Calculated properties

gaseous WOI2, name: diiodooxotungsten by ωB97M-V//ωB97X-D3(BJ) (remark: not checked against measurements; unsure, as CCSD(T) disagrees) => vertical ionization energy 8.50 eV
vitreous SiO2, one HF molecule, at one cell's bottleneck, in a ring of 9 Si and 9 O atoms, centred 2.19 Å from the nearest atom of the undisturbed glass, closest contact H to O 1.76 Å, at the transition state by r2SCAN+rVV10 (remark: a learned potential made the glass) => harmonic wavenumber of the guest with the glass held still (highest mode) 3660 cm-1, harmonic wavenumber of the guest with the glass held still (2nd highest mode) 680 cm-1, harmonic wavenumber of the guest with the glass held still (3rd highest mode) 570 cm-1, harmonic wavenumber of the guest with the glass held still (4th highest mode) 310 cm-1, harmonic wavenumber of the guest with the glass held still (5th highest mode) 170 cm-1